Relaxed structures from a DFT study of Cu substituting for Al at the coincidence interface of NiAl(110) with Ta-terminated WC-type TaN(0001)

They can include metastable forms and reference structures, such as a clean host or a free molecule. Learned potentials proposed many of the starting structures, and made any amorphous part.

A slab (Al77CuN60Ni78Ta80), relaxed in r2SCAN with the first 66 atoms held:
296
Lattice="-8.5906 8.0993 0 -5.7271 -12.149 0 0 0 34.22" pbc="T T F"
N -5.776 -12.077 13.678
N -7.926 -10.06 13.691
N -5.057 -9.253 13.666
N -7.192 -7.238 13.715
N -4.347 -6.405 13.658
N -9.377 -5.212 13.719
N -6.496 -4.389 13.7
N -3.619 -3.574 13.664
N -11.529 -3.186 13.681
N -8.662 -2.391 13.712
N -5.774 -1.571 13.706
N -2.891 -0.736 13.701
N -10.801 -0.348 13.687
N -7.946 0.446 13.712
N -5.075 1.257 13.721
N -10.095 2.502 13.665
N -7.24 3.281 13.685
N -4.354 4.089 13.689
N -9.35 5.323 13.689
N -6.504 6.116 13.692
Ta -6.258 -10.439 15.127
Ta -10.57 -6.49 15.116
Ta -4.807 -4.744 15.087
Ta -12.706 -4.4 15.136
Ta -1.972 -3.976 15.134
Ta -4.045 -1.955 15.143
Ta -12.017 -1.556 15.139
Ta -1.183 -1.141 15.142
Ta -11.3 1.288 15.13
Ta -8.502 2.066 15.136
Ta -8.389 -8.433 15.154
Ta -5.473 -7.631 15.151
Ta -7.681 -5.612 15.211
Ta -9.924 -3.611 15.167
Ta -6.971 -2.798 15.161
Ta -9.159 -0.771 15.153
Ta -6.274 0.002 15.209
Ta -3.388 0.92 15.209
Ta -5.632 2.887 15.154
Ta -7.689 4.861 15.161
Ni -6.776 -7.657 17.292
Ni -6.16 -3.87 17.343
Ni -3.618 -3.742 17.341
Ni -8.66 -3.427 17.311
Ni -9.226 4.608 17.335
Al -5 -9.488 17.447
Ni -9.249 -7.402 17.401
Al -4.876 -5.99 17.439
Ni -12.14 -3.371 17.392
Ni -11.786 0.283 17.415
Ni -0.622 0.339 17.368
Ni -8.971 0.642 17.386
Ni -6.026 4.74 17.429
Al -7.783 -9.829 17.483
Al -10.506 -5.218 17.467
Al -10.401 -1.681 17.462
Al -2.237 -1.731 17.526
Al -7.613 -1.33 17.498
Al -10.517 2.52 17.458
Al -7.501 2.811 17.491
Al -7.726 6.531 17.461
Al -5.051 -1.598 17.575
Ni -3.52 0.257 17.595
Ni -6.215 0.777 17.558
Al -4.656 2.576 17.6
Al -7.745 -5.571 17.841
Cu -5.76 -12.108 4.581
Ta -6.269 -10.441 6.498
Ta -8.404 -8.445 6.509
Ta -5.545 -7.634 6.506
Ta -10.549 -6.425 6.509
Ta -7.689 -5.613 6.51
Ta -4.83 -4.803 6.502
Ta -12.665 -4.409 6.502
Ta -1.966 -3.998 6.501
Ta -9.834 -3.591 6.512
Ta -6.974 -2.78 6.507
Ta -4.112 -1.972 6.509
Ta -11.988 -1.568 6.495
Ta -1.273 -1.183 6.499
Ta -9.123 -0.756 6.506
Ta -6.254 0.055 6.51
Ta -3.39 0.865 6.5
Ta -11.27 1.266 6.498
Ta -8.402 2.077 6.504
Ta -5.542 2.886 6.508
Ta -7.69 4.915 6.495
N -5.781 -12.094 7.955
N -5.062 -9.25 7.971
N -7.216 -7.23 7.979
N -4.349 -6.422 7.969
N -9.359 -5.21 7.981
N -6.5 -4.398 7.977
N -3.636 -3.589 7.972
N -11.497 -3.183 7.975
N -8.643 -2.374 7.978
N -5.785 -1.564 7.979
N -2.928 -0.755 7.976
N -10.793 -0.353 7.967
N -7.928 0.459 7.975
N -5.064 1.268 7.975
N -2.211 2.086 7.976
N -10.075 2.481 7.968
N -7.213 3.294 7.969
N -4.351 4.102 7.979
N -9.361 5.311 7.97
N -6.49 6.12 7.974
Ta -6.261 -10.472 9.373
Ta -8.41 -8.447 9.386
Ta -5.546 -7.634 9.378
Ta -10.557 -6.425 9.385
Ta -7.695 -5.611 9.389
Ta -4.83 -4.799 9.375
Ta -12.705 -4.398 9.375
Ta -1.965 -3.991 9.374
Ta -9.84 -3.588 9.387
Ta -6.978 -2.776 9.387
Ta -4.115 -1.965 9.383
Ta -11.988 -1.562 9.375
Ta -1.248 -1.155 9.374
Ta -9.124 -0.754 9.383
Ta -6.262 0.057 9.389
Ta -3.399 0.868 9.385
Ta -11.272 1.272 9.372
Ta -8.408 2.08 9.379
Ta -5.546 2.889 9.385
Ta -7.693 4.915 9.377
N -5.781 -12.09 10.817
N -7.932 -10.067 10.829
N -5.067 -9.255 10.82
N -7.216 -7.228 10.835
N -4.351 -6.42 10.816
N -9.36 -5.211 10.838
N -6.505 -4.399 10.833
N -3.634 -3.581 10.82
N -11.51 -3.185 10.826
N -8.648 -2.375 10.835
N -5.784 -1.562 10.836
N -2.918 -0.748 10.831
N -10.793 -0.349 10.822
N -7.929 0.457 10.833
N -5.067 1.267 10.839
N -10.078 2.486 10.818
N -7.216 3.291 10.828
N -4.353 4.099 10.832
N -9.36 5.325 10.821
N -6.5 6.127 10.825
Ta -4.83 -4.795 12.25
Ta -6.259 -10.466 12.258
Ta -8.408 -8.447 12.274
Ta -5.544 -7.629 12.261
Ta -10.557 -6.429 12.268
Ta -7.694 -5.613 12.293
Ta -12.704 -4.401 12.26
Ta -1.963 -3.984 12.253
Ta -9.843 -3.593 12.277
Ta -6.981 -2.778 12.279
Ta -4.109 -1.957 12.271
Ta -11.988 -1.561 12.26
Ta -1.245 -1.15 12.265
Ta -9.127 -0.759 12.274
Ta -6.26 0.052 12.289
Ta -3.396 0.869 12.286
Ta -11.273 1.276 12.254
Ta -8.412 2.075 12.266
Ta -5.548 2.88 12.277
Ta -7.694 4.914 12.266
Ni -3.435 -5.668 19.424
Ni -11.998 -1.537 19.424
Ni -6.351 -9.674 19.492
Al -4.871 -7.681 19.481
Al -10.544 -7.567 19.538
Ni -11.957 -5.514 19.456
Al -13.468 -3.558 19.453
Al -4.856 -3.61 19.498
Al -2.025 -3.605 19.459
Al -10.527 -3.491 19.494
Ni -9.034 -1.499 19.508
Al -2.002 0.427 19.52
Al -10.503 0.481 19.457
Al -7.67 0.56 19.529
Ni -9.088 2.551 19.451
Al -7.676 4.611 19.461
Ni -9.183 6.55 19.46
Al -7.748 -7.632 19.557
Ni -6.206 -5.626 19.61
Al -7.648 -3.533 19.557
Ni -3.503 -1.57 19.589
Ni -6.282 -1.499 19.622
Al -4.856 0.506 19.601
Ni -3.379 2.485 19.603
Ni -6.214 2.578 19.569
Ni -9.204 -5.553 19.652
Al -4.841 -9.631 21.506
Ni -6.258 -7.59 21.539
Ni -12.027 -3.537 21.494
Ni -3.406 -3.526 21.519
Al -10.569 -1.539 21.508
Al -1.963 -1.535 21.545
Ni -11.977 0.473 21.476
Ni -9.139 0.493 21.53
Ni -0.538 0.489 21.535
Al -10.566 2.519 21.485
Al -7.719 2.531 21.536
Ni -9.14 4.545 21.464
Ni -6.283 4.526 21.526
Al -7.71 6.572 21.505
Al -7.683 -9.628 21.582
Ni -9.145 -7.582 21.585
Al -10.621 -5.567 21.588
Al -7.695 -5.578 21.577
Al -4.79 -5.59 21.555
Ni -9.147 -3.573 21.555
Ni -6.247 -3.571 21.574
Al -7.714 -1.534 21.585
Al -4.851 -1.522 21.606
Ni -6.286 0.515 21.599
Ni -3.389 0.487 21.597
Al -4.827 2.523 21.59
Al -4.815 -7.591 23.544
Al -1.958 -3.547 23.533
Al -10.58 0.491 23.535
Al -7.724 4.536 23.541
Ni -6.23 -9.613 23.589
Al -7.687 -7.595 23.57
Ni -12.044 -5.595 23.597
Ni -9.149 -5.583 23.592
Ni -6.247 -5.559 23.581
Ni -3.379 -5.556 23.56
Al -13.425 -3.552 23.576
Al -10.61 -3.563 23.571
Al -7.713 -3.557 23.57
Al -4.814 -3.543 23.574
Ni -12.011 -1.528 23.574
Ni -9.168 -1.548 23.573
Ni -6.278 -1.536 23.605
Ni -3.377 -1.506 23.592
Al -7.729 0.482 23.576
Al -4.836 0.499 23.59
Al -1.934 0.51 23.596
Ni -9.156 2.501 23.556
Ni -6.298 2.5 23.576
Ni -3.396 2.531 23.594
Al -4.861 4.539 23.573
Ni -9.112 6.579 23.587
Ni -6.237 -11.646 25.644
Al -7.694 -9.618 25.586
Al -4.83 -9.634 25.644
Ni -9.137 -7.602 25.57
Ni -6.247 -7.588 25.551
Al -10.58 -5.588 25.585
Al -7.697 -5.579 25.593
Al -4.819 -5.569 25.586
Ni -12.025 -3.556 25.636
Ni -9.148 -3.566 25.559
Ni -6.268 -3.552 25.566
Ni -3.379 -3.539 25.566
Al -10.571 -1.537 25.583
Al -7.719 -1.535 25.597
Al -4.834 -1.526 25.603
Al -1.965 -1.522 25.593
Ni -11.99 0.499 25.555
Ni -9.162 0.489 25.569
Ni -6.285 0.49 25.573
Ni -3.398 0.501 25.573
Al -10.565 2.523 25.589
Al -7.721 2.513 25.588
Al -4.848 2.519 25.595
Ni -9.138 4.54 25.552
Ni -6.296 4.527 25.557
Al -7.709 6.578 25.654
Ni -6.35 -9.595 27.502
Ni -11.916 -5.612 27.508
Ni -9.135 -5.584 27.5
Ni -6.258 -5.575 27.494
Ni -3.404 -5.578 27.506
Ni -11.91 -1.498 27.503
Ni -9.133 -1.531 27.51
Ni -6.279 -1.532 27.506
Ni -3.41 -1.527 27.514
Ni -9.139 2.519 27.508
Ni -6.285 2.517 27.5
Ni -3.411 2.523 27.502
Ni -9.22 6.541 27.513
Al -7.698 -7.595 27.685
Al -4.833 -7.605 27.672
Al -10.551 -3.557 27.681
Al -7.702 -3.559 27.682
Al -4.834 -3.553 27.68
Al -1.976 -3.56 27.698
Al -10.566 0.502 27.699
Al -7.711 0.494 27.687
Al -4.846 0.498 27.685
Al -1.99 0.501 27.685
Al -7.711 4.548 27.675
Al -4.844 4.534 27.688

A slab (Al77CuN60Ni78Ta80), relaxed in r2SCAN with the first 66 atoms held:
296
Lattice="-8.5906 8.0993 0 -5.7271 -12.149 0 0 0 34.22" pbc="T T F"
N -5.776 -12.077 13.678
N -7.926 -10.06 13.691
N -5.057 -9.253 13.666
N -7.192 -7.238 13.715
N -4.347 -6.405 13.658
N -9.377 -5.212 13.719
N -6.496 -4.389 13.7
N -3.619 -3.574 13.664
N -11.529 -3.186 13.681
N -8.662 -2.391 13.712
N -5.774 -1.571 13.706
N -2.891 -0.736 13.701
N -10.801 -0.348 13.687
N -7.946 0.446 13.712
N -5.075 1.257 13.721
N -10.095 2.502 13.665
N -7.24 3.281 13.685
N -4.354 4.089 13.689
N -9.35 5.323 13.689
N -6.504 6.116 13.692
Ta -6.258 -10.439 15.127
Ta -10.57 -6.49 15.116
Ta -4.807 -4.744 15.087
Ta -12.706 -4.4 15.136
Ta -1.972 -3.976 15.134
Ta -4.045 -1.955 15.143
Ta -12.017 -1.556 15.139
Ta -1.183 -1.141 15.142
Ta -11.3 1.288 15.13
Ta -8.502 2.066 15.136
Ta -8.389 -8.433 15.154
Ta -5.473 -7.631 15.151
Ta -7.681 -5.612 15.211
Ta -9.924 -3.611 15.167
Ta -6.971 -2.798 15.161
Ta -9.159 -0.771 15.153
Ta -6.274 0.002 15.209
Ta -3.388 0.92 15.209
Ta -5.632 2.887 15.154
Ta -7.689 4.861 15.161
Ni -6.776 -7.657 17.292
Ni -6.16 -3.87 17.343
Ni -3.618 -3.742 17.341
Ni -8.66 -3.427 17.311
Ni -9.226 4.608 17.335
Al -5 -9.488 17.447
Ni -9.249 -7.402 17.401
Al -4.876 -5.99 17.439
Ni -12.14 -3.371 17.392
Ni -11.786 0.283 17.415
Ni -0.622 0.339 17.368
Ni -8.971 0.642 17.386
Ni -6.026 4.74 17.429
Al -7.783 -9.829 17.483
Al -10.506 -5.218 17.467
Al -10.401 -1.681 17.462
Al -2.237 -1.731 17.526
Al -7.613 -1.33 17.498
Al -10.517 2.52 17.458
Al -7.501 2.811 17.491
Al -7.726 6.531 17.461
Al -5.051 -1.598 17.575
Ni -3.52 0.257 17.595
Ni -6.215 0.777 17.558
Al -4.656 2.576 17.6
Al -7.745 -5.571 17.841
Ta -6.258 -10.475 6.503
Ta -8.406 -8.45 6.508
Ta -5.543 -7.64 6.502
Ta -10.552 -6.427 6.508
Ta -7.69 -5.615 6.509
Ta -4.827 -4.804 6.502
Ta -12.7 -4.401 6.503
Ta -1.962 -3.995 6.5
Ta -9.836 -3.592 6.508
Ta -6.974 -2.78 6.509
Ta -4.111 -1.969 6.506
Ta -11.984 -1.566 6.502
Ta -1.247 -1.16 6.503
Ta -9.119 -0.757 6.507
Ta -6.257 0.053 6.511
Ta -3.395 0.864 6.509
Ta -11.268 1.269 6.5
Ta -8.403 2.077 6.505
Ta -5.541 2.887 6.509
Ta -7.688 4.913 6.504
N -5.781 -12.094 7.971
N -7.931 -10.069 7.976
N -5.065 -9.259 7.97
N -7.215 -7.234 7.976
N -4.35 -6.424 7.968
N -12.223 -6.021 7.973
N -9.361 -5.211 7.978
N -6.5 -4.399 7.976
N -3.634 -3.587 7.97
N -11.507 -3.186 7.973
N -8.645 -2.376 7.978
N -5.783 -1.565 7.979
N -2.918 -0.753 7.975
N -10.791 -0.351 7.971
N -7.928 0.458 7.977
N -5.066 1.268 7.98
N -10.075 2.485 7.969
N -7.212 3.293 7.975
N -4.35 4.103 7.978
N -9.36 5.32 7.97
Ta -6.262 -10.47 9.376
Ta -8.41 -8.447 9.384
Ta -5.546 -7.635 9.376
Ta -10.557 -6.424 9.383
Ta -7.694 -5.612 9.387
Ta -4.831 -4.8 9.374
Ta -12.704 -4.398 9.377
Ta -1.965 -3.99 9.372
Ta -9.841 -3.589 9.384
Ta -6.978 -2.778 9.386
Ta -4.114 -1.965 9.381
Ta -11.988 -1.563 9.375
Ta -1.249 -1.156 9.378
Ta -9.125 -0.754 9.383
Ta -6.262 0.056 9.389
Ta -3.398 0.868 9.387
Ta -11.272 1.273 9.372
Ta -8.409 2.08 9.379
Ta -5.546 2.889 9.386
Ta -7.693 4.916 9.378
N -5.781 -12.09 10.821
N -7.933 -10.067 10.83
N -5.067 -9.255 10.82
N -7.216 -7.228 10.833
N -4.351 -6.42 10.815
N -9.36 -5.211 10.836
N -6.505 -4.399 10.831
N -3.634 -3.581 10.818
N -11.509 -3.185 10.825
N -8.648 -2.376 10.834
N -5.784 -1.563 10.836
N -2.918 -0.748 10.831
N -10.793 -0.349 10.823
N -7.93 0.457 10.834
N -5.067 1.267 10.839
N -10.078 2.487 10.818
N -7.216 3.291 10.829
N -4.353 4.099 10.832
N -9.36 5.325 10.822
N -6.499 6.127 10.825
Ta -4.83 -4.795 12.249
Ta -6.259 -10.466 12.259
Ta -8.408 -8.447 12.274
Ta -5.544 -7.629 12.261
Ta -10.557 -6.43 12.267
Ta -7.693 -5.613 12.292
Ta -12.704 -4.401 12.261
Ta -1.963 -3.984 12.253
Ta -9.843 -3.593 12.277
Ta -6.981 -2.778 12.279
Ta -4.11 -1.957 12.27
Ta -11.988 -1.561 12.26
Ta -1.246 -1.15 12.267
Ta -9.127 -0.759 12.274
Ta -6.261 0.051 12.289
Ta -3.397 0.869 12.286
Ta -11.273 1.277 12.254
Ta -8.413 2.075 12.266
Ta -5.548 2.88 12.277
Ta -7.694 4.914 12.266
Ni -3.436 -5.67 19.428
Al -13.468 -3.558 19.446
Ni -11.996 -1.538 19.421
Ni -6.353 -9.677 19.489
Al -4.871 -7.682 19.483
Al -10.543 -7.569 19.54
Ni -11.953 -5.513 19.452
Al -4.856 -3.612 19.502
Al -2.027 -3.606 19.463
Al -10.52 -3.491 19.487
Ni -9.03 -1.5 19.508
Al -2.008 0.426 19.517
Al -10.502 0.482 19.458
Al -7.669 0.561 19.533
Ni -9.088 2.552 19.455
Al -7.675 4.61 19.462
Ni -9.184 6.549 19.459
Al -7.748 -7.634 19.558
Ni -6.206 -5.628 19.615
Al -7.642 -3.535 19.558
Ni -3.508 -1.572 19.585
Ni -6.284 -1.501 19.615
Al -4.859 0.505 19.6
Ni -3.384 2.482 19.605
Ni -6.215 2.576 19.573
Ni -9.2 -5.555 19.651
Al -4.84 -9.631 21.499
Ni -6.26 -7.592 21.542
Ni -9.141 -3.575 21.547
Ni -12.019 -3.538 21.474
Ni -3.412 -3.527 21.528
Al -10.563 -1.537 21.503
Al -1.967 -1.539 21.536
Ni -11.976 0.473 21.478
Ni -9.14 0.496 21.532
Ni -0.54 0.488 21.514
Al -10.568 2.52 21.493
Al -7.718 2.529 21.544
Ni -9.138 4.543 21.465
Ni -6.28 4.523 21.53
Al -7.708 6.569 21.497
Al -7.689 -9.63 21.578
Ni -9.144 -7.586 21.59
Al -10.615 -5.571 21.583
Al -7.692 -5.58 21.584
Al -4.792 -5.589 21.563
Ni -6.245 -3.572 21.584
Al -7.714 -1.534 21.584
Al -4.855 -1.526 21.603
Ni -6.281 0.512 21.609
Ni -3.404 0.483 21.597
Al -4.83 2.518 21.599
Al -4.815 -7.596 23.545
Al -13.424 -3.554 23.538
Al -10.591 -3.565 23.548
Al -1.958 -3.553 23.537
Al -10.58 0.494 23.543
Al -7.722 4.534 23.542
Ni -6.241 -9.617 23.57
Al -7.686 -7.599 23.577
Ni -12.034 -5.596 23.579
Ni -9.148 -5.588 23.599
Ni -6.24 -5.56 23.596
Ni -3.388 -5.557 23.572
Al -7.715 -3.563 23.574
Al -4.817 -3.514 23.606
Ni -11.997 -1.532 23.555
Ni -9.165 -1.544 23.578
Ni -6.308 -1.539 23.577
Ni -3.353 -1.513 23.561
Al -7.731 0.487 23.578
Al -4.838 0.463 23.625
Al -1.949 0.51 23.568
Ni -9.155 2.508 23.568
Ni -6.29 2.498 23.593
Ni -3.403 2.525 23.6
Al -4.861 4.538 23.581
Ni -9.121 6.578 23.567
Cu -4.829 -1.524 25.549
Al -7.688 -9.623 25.598
Al -4.831 -9.627 25.591
Ni -9.132 -7.6 25.573
Ni -6.247 -7.598 25.566
Al -10.586 -5.59 25.599
Al -7.695 -5.576 25.603
Al -4.818 -5.575 25.598
Ni -12.01 -3.559 25.568
Ni -9.155 -3.565 25.567
Ni -6.277 -3.564 25.579
Ni -3.37 -3.554 25.579
Al -10.578 -1.54 25.592
Al -7.7 -1.539 25.587
Al -1.981 -1.525 25.585
Ni -11.991 0.49 25.569
Ni -9.158 0.485 25.578
Ni -6.302 0.5 25.587
Ni -3.372 0.511 25.583
Ni -0.528 0.497 25.575
Al -10.568 2.522 25.597
Al -7.721 2.509 25.601
Al -4.844 2.519 25.604
Ni -9.138 4.543 25.567
Ni -6.297 4.53 25.573
Al -7.711 6.563 25.598
Ni -6.26 -9.628 27.511
Ni -12.01 -5.588 27.516
Ni -9.142 -5.586 27.505
Ni -6.255 -5.574 27.507
Ni -3.401 -5.575 27.519
Ni -12 -1.535 27.512
Ni -9.14 -1.537 27.501
Ni -6.287 -1.535 27.481
Ni -3.383 -1.527 27.488
Ni -9.144 2.512 27.521
Ni -6.282 2.509 27.511
Ni -3.401 2.518 27.507
Ni -9.138 6.57 27.511
Al -4.832 -3.53 27.644
Al -4.837 0.473 27.642
Al -7.694 -7.603 27.685
Al -4.834 -7.6 27.697
Al -13.427 -3.558 27.697
Al -10.573 -3.563 27.691
Al -7.709 -3.558 27.689
Al -1.97 -3.552 27.703
Al -10.575 0.489 27.699
Al -7.712 0.484 27.7
Al -1.967 0.498 27.7
Al -7.711 4.536 27.696
Al -4.845 4.534 27.687

A slab (Al77CuN60Ni78Ta80), relaxed in r2SCAN with the first 66 atoms held:
296
Lattice="-8.5906 8.0993 0 -5.7271 -12.149 0 0 0 34.22" pbc="T T F"
N -5.776 -12.077 13.678
N -7.926 -10.06 13.691
N -5.057 -9.253 13.666
N -7.192 -7.238 13.715
N -4.347 -6.405 13.658
N -9.377 -5.212 13.719
N -6.496 -4.389 13.7
N -3.619 -3.574 13.664
N -11.529 -3.186 13.681
N -8.662 -2.391 13.712
N -5.774 -1.571 13.706
N -2.891 -0.736 13.701
N -10.801 -0.348 13.687
N -7.946 0.446 13.712
N -5.075 1.257 13.721
N -10.095 2.502 13.665
N -7.24 3.281 13.685
N -4.354 4.089 13.689
N -9.35 5.323 13.689
N -6.504 6.116 13.692
Ta -6.258 -10.439 15.127
Ta -10.57 -6.49 15.116
Ta -4.807 -4.744 15.087
Ta -12.706 -4.4 15.136
Ta -1.972 -3.976 15.134
Ta -4.045 -1.955 15.143
Ta -12.017 -1.556 15.139
Ta -1.183 -1.141 15.142
Ta -11.3 1.288 15.13
Ta -8.502 2.066 15.136
Ta -8.389 -8.433 15.154
Ta -5.473 -7.631 15.151
Ta -7.681 -5.612 15.211
Ta -9.924 -3.611 15.167
Ta -6.971 -2.798 15.161
Ta -9.159 -0.771 15.153
Ta -6.274 0.002 15.209
Ta -3.388 0.92 15.209
Ta -5.632 2.887 15.154
Ta -7.689 4.861 15.161
Ni -6.776 -7.657 17.292
Ni -6.16 -3.87 17.343
Ni -3.618 -3.742 17.341
Ni -8.66 -3.427 17.311
Ni -9.226 4.608 17.335
Al -5 -9.488 17.447
Ni -9.249 -7.402 17.401
Al -4.876 -5.99 17.439
Ni -12.14 -3.371 17.392
Ni -11.786 0.283 17.415
Ni -0.622 0.339 17.368
Ni -8.971 0.642 17.386
Ni -6.026 4.74 17.429
Al -7.783 -9.829 17.483
Al -10.506 -5.218 17.467
Al -10.401 -1.681 17.462
Al -2.237 -1.731 17.526
Al -7.613 -1.33 17.498
Al -10.517 2.52 17.458
Al -7.501 2.811 17.491
Al -7.726 6.531 17.461
Al -5.051 -1.598 17.575
Ni -3.52 0.257 17.595
Ni -6.215 0.777 17.558
Al -4.656 2.576 17.6
Al -7.745 -5.571 17.841
Ta -6.258 -10.475 6.503
Ta -8.406 -8.45 6.508
Ta -5.543 -7.64 6.502
Ta -10.552 -6.427 6.508
Ta -7.69 -5.615 6.509
Ta -4.827 -4.804 6.502
Ta -12.7 -4.401 6.503
Ta -1.962 -3.995 6.5
Ta -9.836 -3.592 6.508
Ta -6.974 -2.78 6.509
Ta -4.111 -1.969 6.506
Ta -11.984 -1.566 6.502
Ta -1.247 -1.16 6.503
Ta -9.119 -0.757 6.507
Ta -6.257 0.054 6.511
Ta -3.395 0.864 6.509
Ta -11.268 1.269 6.5
Ta -8.403 2.077 6.505
Ta -5.541 2.887 6.509
Ta -7.688 4.913 6.504
N -5.781 -12.094 7.971
N -7.931 -10.069 7.976
N -5.065 -9.259 7.97
N -7.215 -7.234 7.976
N -4.35 -6.424 7.968
N -12.223 -6.021 7.973
N -9.361 -5.211 7.978
N -6.5 -4.399 7.976
N -3.634 -3.587 7.97
N -11.507 -3.186 7.973
N -8.645 -2.376 7.978
N -5.783 -1.565 7.979
N -2.918 -0.753 7.976
N -10.791 -0.351 7.971
N -7.928 0.458 7.977
N -5.066 1.268 7.98
N -10.075 2.485 7.969
N -7.212 3.293 7.975
N -4.35 4.103 7.978
N -9.36 5.32 7.97
Ta -6.262 -10.47 9.376
Ta -8.41 -8.447 9.384
Ta -5.546 -7.635 9.376
Ta -10.557 -6.424 9.383
Ta -7.694 -5.612 9.387
Ta -4.831 -4.8 9.374
Ta -12.704 -4.398 9.377
Ta -1.965 -3.99 9.373
Ta -9.841 -3.589 9.384
Ta -6.978 -2.778 9.386
Ta -4.114 -1.965 9.381
Ta -11.988 -1.563 9.376
Ta -1.25 -1.155 9.378
Ta -9.125 -0.754 9.383
Ta -6.262 0.056 9.39
Ta -3.398 0.868 9.387
Ta -11.272 1.273 9.372
Ta -8.409 2.08 9.379
Ta -5.546 2.889 9.386
Ta -7.693 4.916 9.378
N -5.781 -12.09 10.821
N -7.933 -10.067 10.83
N -5.067 -9.255 10.82
N -7.216 -7.228 10.834
N -4.351 -6.42 10.815
N -9.36 -5.211 10.836
N -6.505 -4.399 10.831
N -3.634 -3.581 10.818
N -11.509 -3.185 10.825
N -8.648 -2.376 10.834
N -5.784 -1.563 10.836
N -2.918 -0.748 10.831
N -10.793 -0.349 10.823
N -7.93 0.457 10.834
N -5.067 1.267 10.84
N -10.078 2.487 10.818
N -7.216 3.291 10.829
N -4.353 4.099 10.832
N -9.36 5.325 10.822
N -6.499 6.127 10.825
Ta -4.83 -4.795 12.249
Ta -6.259 -10.466 12.259
Ta -8.408 -8.447 12.274
Ta -5.544 -7.629 12.261
Ta -10.557 -6.429 12.267
Ta -7.693 -5.613 12.292
Ta -12.704 -4.401 12.261
Ta -1.963 -3.984 12.253
Ta -9.843 -3.593 12.277
Ta -6.981 -2.778 12.279
Ta -4.11 -1.957 12.27
Ta -11.988 -1.561 12.26
Ta -1.246 -1.15 12.267
Ta -9.127 -0.759 12.274
Ta -6.261 0.051 12.289
Ta -3.397 0.869 12.286
Ta -11.273 1.277 12.254
Ta -8.413 2.075 12.266
Ta -5.548 2.88 12.277
Ta -7.694 4.914 12.266
Ni -3.435 -5.671 19.427
Al -13.469 -3.56 19.446
Ni -11.995 -1.539 19.423
Ni -6.354 -9.677 19.49
Al -4.87 -7.684 19.482
Al -10.544 -7.568 19.538
Ni -11.953 -5.514 19.453
Al -4.857 -3.614 19.501
Al -2.026 -3.607 19.461
Al -10.518 -3.492 19.488
Ni -9.029 -1.501 19.509
Al -2.007 0.424 19.515
Al -10.501 0.479 19.459
Al -7.669 0.56 19.532
Ni -9.088 2.55 19.454
Al -7.676 4.61 19.462
Ni -9.185 6.548 19.459
Al -7.747 -7.635 19.557
Ni -6.206 -5.631 19.612
Al -7.643 -3.535 19.557
Ni -3.508 -1.572 19.59
Ni -6.282 -1.501 19.622
Al -4.859 0.504 19.6
Ni -3.382 2.484 19.603
Ni -6.214 2.578 19.571
Ni -9.199 -5.556 19.652
Al -4.841 -9.635 21.499
Ni -6.26 -7.597 21.54
Ni -12.02 -3.539 21.471
Ni -3.409 -3.533 21.522
Al -10.563 -1.54 21.506
Al -1.969 -1.542 21.542
Ni -11.975 0.467 21.479
Ni -9.135 0.491 21.535
Ni -0.544 0.483 21.514
Al -10.566 2.515 21.489
Al -7.717 2.529 21.54
Ni -9.141 4.543 21.467
Ni -6.281 4.525 21.528
Al -7.708 6.568 21.497
Al -7.687 -9.632 21.578
Ni -9.144 -7.587 21.586
Al -10.616 -5.571 21.584
Al -7.693 -5.582 21.582
Al -4.792 -5.596 21.559
Ni -9.137 -3.575 21.552
Ni -6.249 -3.577 21.58
Al -7.709 -1.536 21.591
Al -4.854 -1.528 21.611
Ni -6.283 0.513 21.605
Ni -3.398 0.481 21.593
Al -4.828 2.52 21.595
Al -4.817 -7.597 23.544
Al -13.424 -3.558 23.53
Al -10.594 -3.566 23.548
Al -1.959 -3.554 23.536
Al -10.578 0.488 23.539
Al -7.721 4.531 23.542
Ni -6.236 -9.62 23.578
Al -7.687 -7.601 23.574
Ni -12.036 -5.601 23.587
Ni -9.149 -5.589 23.596
Ni -6.25 -5.566 23.594
Ni -3.382 -5.566 23.566
Al -7.715 -3.561 23.583
Al -4.817 -3.55 23.582
Ni -12.007 -1.533 23.564
Ni -9.164 -1.548 23.581
Ni -6.277 -1.542 23.617
Ni -3.38 -1.517 23.599
Al -7.725 0.478 23.583
Al -4.832 0.492 23.603
Al -1.949 0.502 23.573
Ni -9.152 2.5 23.562
Ni -6.294 2.496 23.589
Ni -3.396 2.527 23.597
Al -4.86 4.533 23.576
Ni -9.115 6.573 23.576
Ni -12.004 -3.561 25.547
Al -7.684 -9.618 25.593
Al -4.831 -9.633 25.615
Ni -9.136 -7.608 25.57
Ni -6.248 -7.588 25.559
Al -10.588 -5.601 25.592
Al -7.706 -5.579 25.603
Al -4.821 -5.569 25.596
Ni -9.173 -3.571 25.579
Ni -6.268 -3.555 25.579
Ni -3.377 -3.546 25.572
Al -10.583 -1.536 25.59
Al -7.724 -1.544 25.61
Al -4.827 -1.53 25.617
Al -1.952 -1.535 25.599
Ni -11.994 0.498 25.56
Ni -9.162 0.482 25.575
Ni -6.284 0.48 25.586
Ni -3.372 0.492 25.592
Ni -0.53 0.497 25.556
Al -10.565 2.517 25.592
Al -7.718 2.5 25.598
Al -4.838 2.506 25.605
Ni -9.132 4.528 25.557
Ni -6.293 4.513 25.564
Al -7.706 6.564 25.624
Ni -6.283 -9.597 27.509
Ni -11.98 -5.626 27.515
Ni -9.158 -5.583 27.505
Ni -6.265 -5.568 27.503
Ni -3.397 -5.573 27.512
Ni -11.981 -1.504 27.511
Ni -9.163 -1.548 27.515
Ni -6.279 -1.539 27.514
Ni -3.378 -1.524 27.518
Ni -9.144 2.5 27.514
Ni -6.277 2.496 27.508
Ni -3.386 2.507 27.507
Ni -9.147 6.535 27.52
Cu -13.423 -3.561 27.595
Al -7.697 -7.597 27.684
Al -4.836 -7.587 27.686
Al -10.637 -3.566 27.696
Al -7.722 -3.56 27.688
Al -1.963 -3.562 27.699
Al -4.828 -3.549 27.688
Al -10.578 0.491 27.7
Al -7.715 0.476 27.695
Al -4.827 0.485 27.691
Al -1.903 0.496 27.699
Al -7.707 4.515 27.689
Al -4.842 4.521 27.687
